DFT results

monoclinic HfO<sub>2</sub> [P2<sub>1</sub>/c], defect pair of interstitial F and Hf-site Al (F<sub>i</sub>–Al<sub>Hf</sub>), charge -1, spin 1/2, about C1 symmetry, nucleus: Hf with 7 O at 2.08 to 2.28 Å and 1 F at 2.12 Å, 2.19 Å from the atom with the most spin | PBEsol on HSE06 geometries (remark: this charge is never the stable one; the isotropic part lacks core polarization) | ¹⁷⁷Hf isotropic hyperfine parameter a<sub>iso</sub>: -16.8 MHz | b(¹⁷⁷Hf) in A∥ = a + 2b: -0.72 MHz